First-principles data

LAK predicts that ordered Na0.5Li2.5P (R-3m) has an enthalpy of formation of -0.7 eV/atom.

r²SCAN gives quartz (SiO2) (P3221) a crystal density of 2.64 g cm⁻³ and a cohesive energy of the solid of 6.47 eV/atom. Experimentally, SiO2 (P3221) has a density of 2.65 g/cm³ (β-quartz (low-temperature form, trigonal), 293 K) and a cohesive energy of 6.41 eV per atom (α-quartz).

r2SCAN+rVV10 gives tetragonal TmAgTe2 a crystal density of 7.76 g cm⁻³ and a decomposition energy ΔEd (compound minus competing phases) of 2 meV/atom. Experimentally, it has a density of 7.78 g/cm³ (tetragonal, AgGdTe2 type, X-ray).

r2SCAN+U gives FrMnF3 (R-3m) a volume per atom of 19 Å³/atom.

r²SCAN gives Na2Si2O5 (Ccc2) a crystal density of 2.46 g cm⁻³, a decomposition energy ΔEd (compound minus competing phases) of 17 meV/atom and a cohesive energy of the solid of 5.57 eV/atom. In experiments on Na2Si2O5 (monoclinic, P21/c), the density is 2.6 g/cm³.

r2SCAN+rVV10 predicts that ordered ZrI1.5Br0.5 (Cm) has a volume per atom of 31 Å³/atom.

r²SCAN predicts that Mn2RhAu (I4/mmm) has a volume per atom of 15 Å³/atom.

PBE gives TbFeSi2 (Cmcm) a volume per atom of 17 Å³/atom.

r²SCAN predicts that K2C2 (I41/acd) has a crystal density of 1.61 g cm⁻³, a decomposition energy ΔEd (compound minus competing phases) of 164 meV/atom and a cohesive energy of the solid of 4.10 eV/atom. Experiment gives K2C2 (I41/acd) a density of 1.62 g/cm³ (X-ray).

r²SCAN predicts that KBiClF6 (Cm) has a magnetic moment per atom of 0.0 μB per atom.

r2SCAN+U gives Ni3MnO4 (Pm-3m) a magnetic moment per atom of 0.0 μB per atom.

HSE06 predicts that ThPtPb (F-43m) has a theoretical minimum direct band gap of 0.51 eV.

r2SCAN+rVV10 gives NaBiTi2O6 (P4mm) a magnetic moment per atom of 0.0 μB per atom.

HSE06 predicts that Tl2SeO3 (Cm) has a theoretical minimum direct band gap of 3.95 eV.

r2SCAN+U predicts that ZnCrF4 (C2/m) has a maximum atomic magnetic moment μ_max of 3.12 Bohr magnetons, a μ_0M_s of 0.64 T and an energy of the lowest non-ferromagnetic order relative to the ferromagnetic state of 0.6 meV per magnetic atom.

HSE06 predicts that Nb3Sb2Te5 (I-43m) has a theoretical minimum direct band gap of 1.49 eV.

r²SCAN gives B3O4F (Cmc21) a crystal density of 1.91 g cm⁻³, a decomposition energy ΔEd (compound minus competing phases) of 10 meV/atom and a cohesive energy of the solid of 6.46 eV/atom.

r²SCAN gives V2Re3Ru2Al3 (P4/mmm) a magnetic moment per atom of 0.0 μB per atom.

r²SCAN gives Sm2Rh2In (P4/mbm) a crystal density of 9.42 g cm⁻³, a decomposition energy ΔEd (compound minus competing phases) of 23 meV/atom and a N(EF) of 0.58 per eV per atom.

r2SCAN+rVV10 predicts that ThMnSbN (P4/nmm) has a magnetic moment per atom of 0.0 μB per atom.

r²SCAN gives CeRu3Ga2 (P6/mmm) a volume per atom of 17 Å³/atom.

r²SCAN gives LaPd2Ge2 (I4/mmm) an enthalpy of formation of -0.9 eV/atom.

r²SCAN gives Ba2CuReO6 (P63mc) (no spin) a theoretical band-gap energy of 0.9 eV.

r²SCAN gives monoclinic TbNbO4 (remark: 4f levels left out) a theoretical band-gap energy of 4.1 eV.

PBE predicts that Li2BaZnAs2 (C2/m) has a crystal density of 4.56 g cm⁻³, a decomposition energy ΔEd (compound minus competing phases) of -14 meV/atom and a cohesive energy of the solid of 2.82 eV/atom.

HSE06 predicts that Ag3SbO4 (P2/c) has a magnetic moment per atom of 0.0 μB per atom.

r2SCAN+U gives Na3Fe2O5 (P1) a magnetic moment per atom of 0.4 μB per atom.

PBE gives Ti7Pt2B10 (Cmmm) an enthalpy of formation of -1.0 eV/atom.

HSE06 gives NaLuCl4 (P2/c) a theoretical minimum direct band gap of 6.52 eV.

r2SCANh gives TlNbO3 (P4mm) a theoretical minimum direct band gap of 3.62 eV, a crystal density of 7.13 g cm⁻³ and a decomposition energy ΔEd (compound minus competing phases) of 43 meV/atom.

r2SCAN+rVV10 predicts that Tl2PbHgF6 (R3) has a bulk modulus K of 38 GPa.

PBE predicts that Lu2O2(SO4) (C2/c) has a magnetic moment per atom of 0.0 μB per atom.